RbZn4As3 (rubidium zinc arsenide) (P4/mmm, tetragonal) | DFT (r2SCAN) | E_f -0.39 eV/atom
Sr2Cu3O5 (Cmmm), (001) surface | RPBE | RPBE adsorption energy of O 1.84 eV